DFT results

Formula & Symmetry & Theory & Cell volume per atom [Å3/atom] \\
\hline
SrCuGe & P63/mmc & MS0 & 23 \\
Cd$_3$HgZn$_3$S$_7$ & #160 & LDA & 22 \\